{"formula": "cubic boron nitride", "case": "(C_B + C_B) complex, charge -1, spin 1/2, about C1 symmetry, nucleus: B with 4 N at 1.55 to 1.61 Å, 2.65 Å from the atom with the most spin", "xc": "r²SCAN on HSE06 geometries", "remark": "this charge is never the stable one; in a test radical the isotropic part was over 25% off the all-electron value", "a_iso(¹¹B) [MHz]": 21.0, "dipolar hyperfine coupling T of ¹¹B (A∥ = a_iso + 2T) [MHz]": 2.05}